Compound; Space group; Case; Theory; Remark; Calculated band gap [eV]
Sb2TeO6; Aea2; -; HSE06 hybrid DFT; -; 1.57
ZnGa2SiO6; P-6m2; at the lattice parameters of ZnGa2GeO6; DFT (PBEsol); -; 0.00
Na2ScBiSe2S2; P2/m; biaxial ε∥ = +1%, (001) plane; v2-sregTM; -; 1.77
C20H14MnS10; P-1; -; CAM-B3LYP; doubtful; 2.74